First-principles data

Compound & Space group & System & Theory & Remark & Result \\
\hline
NpPd2Si2 & I4/mmm & (100) surface, 4.0 Å film & DFT-PBEsol & not the ground state & mean nearest-neighbour distance 2.486 Å; extent of the slab's atomic coordinates along the surface normal 2.246 Å; shortest interatomic distance 2.377 Å \\
trigonal Zr3Fe2Cu2P4 & P-3m1, no. 164 & Ta atom occupying a Zr lattice site (TaZr) (next to 6 Cu and 6 P), 1 in 9 & SOGGA11 & - & energy of substitution 2.32 eV \\
tetragonal Hf2Si & I4/mcm, no. 140 & Ga atom occupying a Hf lattice site (GaHf), 1 in 16 & r2SCAN+rVV10 & doubtful: it includes the strain energy of another functional's geometry & energy of substitution 1.89 eV \\
monoclinic Sc2Se3 & C2/c, no. 15 & neutral Sc-site vacancy (VSc) (site 1 of 2), 30-atom cell, Se-rich & DFT-PBEsol & - & defect formation energy 2.46 eV \\
tetragonal Pd4NiAl5 & P4/mmm, no. 123 & (110) slab, 8.5 Å film & SevenNet-0 (machine-learned potential) & - & γ_surf 1.06 J/m2 \\
rhombohedral SrPuO4 & R-3m, no. 166 & (11-20) slab, 3.9 Å film & LDA+U & - & valence band maximum below the vacuum level 4.86 eV \\
PtSe2Br2 & - & neutral Br vacancy in a sheet, 20-atom cell & DFT-HSE06 & doubtful & electron affinity 5.80 eV \\
orthorhombic Li2SiO3 & Cmc21, no. 36 & (110) slab, 14.0 Å film & DFT-r2SCAN & - & valence band maximum below the vacuum level 6.03 eV \\